Computed values

TaNbCo4 [P-3m1], P-3m1 order with 62% unlike pairs by SOGGA (remark: doubtful: it includes the strain energy of another functional's geometry) => relative energy vs. P63mc ordering -3.192 meV per atom